Compound; Symmetry; Theory; Net magnetic moment [μB per atom]
Eu2ScTaO6; P21/c; DFT (PBE); 0.00